Calculations on Si-N bond breaking by H2O (H3PO4-assisted, aqueous, Si3N4 cluster model SiF3-NHSi(OH)3) (3 further explicit waters, etchant at 1 mol/L, associative path) with r2SCAN-D4/SMD//B3LYP-D4 (remark: this method missed its lab check) yield a Gibbs energy ΔG of the post-reactive complex relative to the reactants at infinite separation (25 °C) of -51.5 kJ/mol.

Calculations on AlH2* dissociation to AlH* + H* on the (110) face of Al-terminated D0₂₃ (ZrAl3-type) ZrAl3 with harmonic transition-state theory on RPBE//rev-vdW-DF2 yield a log10 of the forward rate constant in s⁻¹ at 200 °C of 11.0, a log10 of the forward rate constant in s⁻¹ at 300 °C of 11.5, a log10 of the forward rate constant in s⁻¹ at 400 °C of 11.8 and a base-10 logarithm of the per-site reverse rate constant in s⁻¹ at 300 °C and unit coverages of 11.2.

Calculations on an N atom (bonded to 1 H at 1.02 Å, 1 Si at 1.71 Å and 1 Ga at 1.89 Å; 3.9 Å from the defect's centre; 1.2 Å into the amorphous Si3N4 from the interface at the metal face (0001) of Al0.25Ga0.75N) at interstitial H (charge -1; 0.9 Å into the amorphous Si3N4 from the interface at the metal face (0001) of Al0.25Ga0.75N) in a stack of Al0.25Ga0.75N capped with Si3N4 on its polar surfaces with r2SCAN ΔSCF on HSE06 geometries (remark: atoms' shifts narrowly missed their lab check; one small model of the interface; a bond of the stack has broken; includes this model's interface dipole) yield a N 1s core-level shift relative to the mean binding energy inside defect-free Al0.25Ga0.75N of -1.21 eV.

With r2SCAN, we obtain for a freestanding nanowire (growth direction [0001], diameter 1.01 nm) of NbSi2 (P6222) (36 atoms per repeat, as Nb12Si24) a bond deficit of the ideal cut normalised to the bulk bond count (r_cut = 3.14 Å) of 27 % and an undercoordinated atom fraction (as cut, before relaxation) of 75 %.

With ωB97M(2) with measured sublimation enthalpies and rev-vdW-DF2's formation energy of the solid, we obtain for the reaction Ru(acac)2(CO)2(g) + Al(C2H5)3(g) → RuAl(s) + 3/2 CHCCCH(g) + 3 C2H4(g) + 6 CO(g) + 7 H2(g) (acac: acetylacetonate) (remark: the same calculation in ωB97M-V missed its lab check) an enthalpy change of the reaction at 298 K of 13.54 eV.

Calculations on a substitutional magnesium atom in diamond-cubic Ge (Fd-3m) (at the measured lattice, charge -1, spin 1/2, about Cs symmetry, nucleus: Ge with 4 Ge at 2.44 to 2.46 Å, 6.32 Å from the atom with the most spin, mean of 2 alike) with DD-PBE0 on HSE06 geometries (remark: not fully relaxed; probably depends on the cell's size; sensitive to the k-mesh) yield a local spin population from Voronoi analysis of 0.020 electrons.

Calculations on a surface N atom (bonded to 2 H and Si, and to Al of the adsorbate; donating an H bond to N; 0.4 Å below the adsorbate-free surface's top heavy atom) beside the adsorbed product of the step N-H* + AlCl3 → N-AlCl2* + HCl on α-cristobalite SiO2(101) surface with 4.9 NH2 groups per nm² (coverage 0.61 per nm²) with r2SCAN on r2SCAN+rVV10 geometries (remark: one of several forms of this termination; the surface is metastable, as it has a lower form; the product may have lower forms) yield a ground-state partial charge on N from Bader analysis of -1.75 e and a Bader charge of N with the core hole (hole charge included) of -1.50 e.

Calculations on a surface In atom (bonded to 3 P, and to F of the adsorbate; 0.3 Å below the adsorbate-free surface's top heavy atom) beside the adsorbed product of the step WF6 → WF5* + F* on InP(110) (clean surface) (coverage 0.68 per nm²) with r2SCAN on r2SCAN+rVV10 geometries (remark: the product may have lower forms) yield a ground-state partial charge on In from Bader analysis of 1.21 e and a Bader charge of In with the core hole (hole charge included) of 1.41 e.

With r2SCAN on HSE06 geometries, we obtain for Nb on Zr's site next to a vacancy of O in monoclinic ZrO2 (P21/c) (charge +2, spin 1/2, on the O site with 3 Zr at a mean 2.09 Å, about C1 symmetry, nucleus: O with 1 Nb at 1.93 Å and 2 Zr at 2.18 to 2.24 Å, 1.93 Å from the atom with the most spin) (remark: the sign means little, as η is near 1) a ¹⁷O quadrupole coupling constant of 1.66 MHz.

With PBEsol at r2SCAN's lattice, we obtain for a missing magnesium atom neighboring a substitutional boron impurity at the magnesium site in MgO (Fm-3m) (charge -1, Cs symmetry, local vibrational mode: the 2nd highest of 4) (remark: its lab check passed, but had no case like this) a vibrational frequency in the harmonic approximation of 1032 cm⁻¹.

Calculations on a Ga atom (bonded to 4 O; 2.63 Å from the defect) at an O vacancy (charge 0; the missing O was bonded to 2 Ga and 1 Zn; nearest metals Ga at 1.6 Å, Zn at 1.7 Å, Ga at 2.2 Å, Ga at 2.6 Å and In at 3.3 Å) in amorphous In-Ga-Zn oxide (In:Ga:Zn = 1:4:1) with r2SCAN (remark: not checked against measurements; a learned potential made the glass; with the core hole its sign may differ) yield an initial-state contribution to the Ga 1s binding energy shift from the average over Ga atoms in the defect-free film of 0.21 eV and a ΔE_B(Ga 1s, initial state) with respect to the same site in the defect-free cell of -0.02 eV.

Calculations on an O atom (bonded to 1 In and 3 Zn; 3.18 Å from the defect) at an O vacancy holding one H (charge +1; as H on metal; the missing O was bonded to 2 In and 1 Zn; nearest metals Zn at 2.0 Å, In at 2.1 Å, In at 2.5 Å, Zn at 2.8 Å and Zn at 3.2 Å) in amorphous InZnO_x (In/Zn = 1/5) with r2SCAN (remark: not checked against measurements; a learned potential made the glass; without the cell's charged background, about 0.2 eV higher per unit of positive charge; with the core hole its sign may differ) yield an initial-state contribution to the O 1s binding energy shift from the average over O atoms in the defect-free film of -0.48 eV and a ΔE_B(O 1s, initial state) with respect to the same site in the defect-free cell of 0.09 eV.

Calculations on the gas-phase dissociative electron attachment e⁻ + Hf(allyl)(NMe2)3 → Hf(allyl)(NMe2)2⁻ + NMe2 with PBE0-D3(BJ)//ωB97X-D3(BJ) (remark: not checked against measurements) yield a thermodynamic energy threshold E_thr at 0 K of 3.00 eV.

Calculations on an In atom (bonded to 5 O; 3.95 Å from the defect) at interstitial H (charge +1; as a hydroxyl; nearest metals Zn at 2.4 Å, In at 2.5 Å, Zn at 2.5 Å, Ga at 2.6 Å and Zn at 2.7 Å) in amorphous phase of In-Ga-Zn-O with 3:2:1 cation stoichiometry with r2SCAN (remark: not checked against measurements; a learned potential made the glass; without the cell's charged background, about 0.2 eV higher per unit of positive charge; with the core hole its sign may differ) yield an initial-state contribution to the In 1s binding energy shift from the average over In atoms in the defect-free film of 0.47 eV and a ΔE_B(In 1s, initial state) with respect to the same site in the defect-free cell of 0.04 eV.

With rev-vdW-DF2, we obtain for the reaction Ru(CH2CHCHCH2)(CO)3(g) + 0.6136 chd(g) → Ru(s) + 21/22 C6H6(g) + 19/22 CH2CHCHCH2(g) + 3/2 CO2(g) (chd: 1,3-cyclohexadiene) (remark: this method missed its lab check, putting depositions too far uphill) an electronic reaction energy ΔE_r of -1.11 eV, a free energy of reaction, ΔG_r, at 200 °C and a partial pressure of 1 bar for each gas of -2.08 eV, a free energy of reaction, ΔG_r, at 300 °C and a partial pressure of 1 bar for each gas of -2.28 eV and a free energy of reaction, ΔG_r, at 400 °C and a partial pressure of 1 bar for each gas of -2.47 eV.

With harmonic transition-state theory on optB88-vdW//rev-vdW-DF2, we obtain for the reaction MoH2(EtCp)2* → MoH2(cyclo[C(CH2CH2)CHCHCHCH])(EtCp)* + H* on Mo(110) precovered with 1.7 (EtCp) per nm² (1.75 nm² cell) (remark: the same calculation in rev-vdW-DF2 missed its lab check on clean surfaces' barriers; an adsorbate's ring lies on the surface, and has nearly left its metal; may be too fast, as any rise to the separated fragments isn't counted) a log10 of the forward rate constant in s⁻¹ at 200 °C of -0.8, a log10 of the forward rate constant in s⁻¹ at 300 °C of 1.4 and a log10 of the forward rate constant in s⁻¹ at 400 °C of 3.0.

Calculations on a missing oxygen atom in theta-Al2O3 (C2/m) (on the O site with 3 Al neighbours at a mean 1.83 Å, net spin 1 μB at charge +1 and 0 μB at charge 0, in a metastable form at charge 0) with HSE06 (remark: one charge is never the lowest (negative U); such energies were too low in their lab check) yield a vertical optical emission energy, conduction band to defect, charge +1 before capture of 1.70 eV, a vertical photoionization energy for electron emission from charge state 0 of 4.88 eV, a vertical luminescence energy for valence-band hole capture, initial defect charge 0 of 1.70 eV and a vertical photoionisation energy for hole release from charge state +1 of 4.88 eV.

Calculations on layered hexagonal (held flat) GaN with Zn on 16.7% of the cation sites and Sn on 16.7% of the cation sites (stress-free, one quasi-random Ga32Zn8Sn8N48 cell) with PBEsol (remark: the same calculation in HSE06 missed its lab check) yield a computed electronic band gap (counting any defect levels) of 0.30 eV.

Calculations on those unreacted O-H bonds that were held in place (10 per cell) around the step O-H* + SiMe3(NMe2) → O-SiMe3* + HNMe2 on hydroxylated h-La2O3(0001) (10.0 OH nm⁻²) (1.2 nm² cell) with finite-field PBEsol (remark: not checked against measurements; one of several forms of this termination; the product may have lower forms; each bond is taken as a local mode) yield a ΣI_IR of their stretches (after the step, E ∥ surface normal) of 55 km/mol.

With LAK on r2SCAN geometries, we obtain for an O atom (bonded to 1 In and 2 Zn; to 1 In and 3 Zn without the defect; 3.05 Å from the defect) at an O vacancy (charge 0; the missing O was bonded to 1 In and 3 Zn; nearest metals Zn at 1.5 Å, Zn at 1.5 Å, In at 2.1 Å, Zn at 2.5 Å and Zn at 3.0 Å) in amorphous InZnO_x (In/Zn = 1/3) (remark: such values missed their lab check; a learned potential made the glass; it may ionize in a larger cell) a ¹⁷O quadrupolar coupling constant C_Q of 3.27 MHz.

Calculations on 1.4×10²¹ cm⁻³ Mg-doped InAlP2 (P-4m2 host, In-site dopant fraction 12.5%) (ordered alloy, periodic array of neutral dopants, at the undoped r2SCAN lattice, no spin-orbit coupling) with r2SCAN (remark: the same calculation in HSE06 missed its lab check) yield a computed energy gap change due to doping, between the band edges of host character of 0.051 eV.

With binary-encounter-Bethe (BEB) theory on G0W0 levels//ωB97X-D3(BJ), we obtain for gaseous WH2Cl2 (name: dichlorodihydridotungsten) (remark: not checked against measurements) a total electron-impact ionization cross section Q_ion(70 eV) of 13.1 Å², a total electron-impact ionization cross section Q_ion(100 eV) of 12.5 Å², a total electron-impact ionization cross section Q_ion(200 eV) of 9.66 Å², a total electron-impact ionization cross section Q_ion(500 eV) of 5.55 Å² and a total electron-impact ionization cross section Q_ion(1000 eV) of 3.33 Å².

With RPBE//r2SCAN+rVV10, we obtain for the removal of one surface atom as NF3(g) on initially bare cubic TaN(100), after replacing 5.2 N per nm² by 3 F each (0.77 nm² cell) (remark: not checked against measurements; a rebuilt layer, which a real surface needn't reach; an upper bound; its electronic state is in doubt; r2SCAN+rVV10's magnetism here may be an artefact; the slab may be too thin; the starting surface has a lower form) a lowest-energy removal cost among the sites examined, any ligands taken off the surface of 14.65 eV.

Calculations on a Zn atom (bonded to 4 O at 1.99 to 2.10 Å) in amorphous phase of In-Ga-Zn-O with 2:1:3 cation stoichiometry (defect-free, quenched sample 6) with LAK on r2SCAN geometries (remark: such values missed their lab check; a learned potential made the glass) yield a nuclear quadrupole coupling constant C_Q of ⁶⁷Zn of -21.8 MHz.

With DD-r2SCAN, we obtain for a missing indium atom neighboring a substitutional magnesium impurity at the zinc site in GaInO4Zn (P2/m) (with its cations ordered, on the In site with 6 O neighbours at a mean 2.19 Å, net spin 1 μB at charge -2 and 0 μB at charge -3) (remark: the same atoms are lower as another defect; the pair isn't bound at some charges) a (2-/3-) triple acceptor level above the valence band of 2.17 eV and a (2-/3-) triple acceptor level below the conduction band of 1.91 eV.

With HSE06-D3(BJ)//r2SCAN+rVV10, we obtain for the etch reaction MnCl2(s) + 2 H2(g) → MnH2(g) + 2 HCl(g) of crystalline MnCl2 (R-3m) (remark: only r2SCAN+rVV10 has a lab check's verdict) an energy change of the overall reaction per etched atom of 5.88 eV.

Calculations on As substituting for Si at the metastable form of the coincidence interface of tetragonal MoSi2(110) with O-terminated α-quartz SiO2(0001) (one solute atom per 1.59 nm², matched at 9:7 surface cells, rotated by 19°, SiO2 strained by 4.4% and 4%) with r2SCAN (remark: not checked against measurements; an idealized interface, with no sites tried inside the SiO2; the partner has distorted; the clean interface may be only metastable; may not be fully relaxed; the host has moments that may be an artifact; the conductor would break within itself first; the fracture surfaces are metastable; the bare oxygen-rich face may have a lower form) yield an E_seg^FS, substitutional solute from bulk MoSi2 to the MoSi2 fracture surface (negative = bound) of -2.42 eV.

With r2SCAN, we obtain for Sn-doped GaSb (F-43m, 6.25% of Ga sites substituted, 1.1×10²¹ cm⁻³) (periodic array of neutral dopants, at the undoped r2SCAN+rVV10 lattice) (remark: not checked against measurements) a spin–orbit coupling (SOC) contribution to the Fermi level position above the conduction band bottom for rigid-band filling of the pure host to the same electron density of -0.006 eV.

Calculations on the CH3 + O → CH2 + OH reaction with all species adsorbed on Rh(100) with optB88-vdW//rev-vdW-DF2 (remark: not checked against measurements) yield a reaction energy for separately adsorbed reactants and products of -0.14 eV.

With TASK, we obtain for an O vacancy with 2 N in place of 2 O beside it near the interface of amorphous Al2O3 on amorphous InGa3Zn2O8 (0.3 Å into the amorphous InGa3Zn2O8 from interface 1) (remark: one site in one model; a metastable level in HSE06; involves a charge at which two N have bonded as N2 or its anion; the defect moves or rebonds away from this site; includes a wider rearrangement of the stack; an unsure charge correction; the same calculation in HSE06 missed its lab check) a +6/+5 trap level above the valence band edge of amorphous InGa3Zn2O8 of 1.40 eV.

Calculations on a substitutional niobium impurity at the hafnium site in m-HfO2 (in its lowest form at each charge) with HSE06 (remark: the supercell may bias an open shell's anisotropy; not checked against measurements) yield a formation energy relative to the unstrained crystal at -1.5% hydrostatic volume strain, defect charge 0 of -27 meV, a formation energy relative to the unstrained crystal at +1.5% hydrostatic volume strain, defect charge 0 of 31 meV, a change in defect formation energy at -2% biaxial strain in the (001) plane for charge state 0 of -91 meV, a change in defect formation energy at +2% biaxial strain in the (001) plane for charge state 0 of 65 meV, a change in defect formation energy at -1% strain under uniaxial stress along [100], charge state 0 of -10 meV and a change in defect formation energy at +1% strain under uniaxial stress along [100], charge state 0 of 9 meV.

With HSE06, we obtain for fluorine at an interstitial site neighboring a missing indium atom in bixbyite In2O3 (Ia-3) (on the In site with 6 O neighbours at a mean 2.19 Å, net spin 2 μB at charge 0 and 1 μB at charge -1) (remark: the same atoms are lower as another defect; one charge is never the lowest (negative U); such values missed their lab check) a reorganization energy in charge state 0, from the optimized geometry of charge state -1 of 1.38 eV, a mean number of phonons emitted (Huang–Rhys factor) on relaxing in charge state 0 from the charge -1 geometry of 45, an effective phonon energy ħΩ in charge state 0, along the 0/-1 configuration coordinate of 27 meV and an effective phonon energy ħΩ in charge state -1, along the 0/-1 configuration coordinate of 33 meV.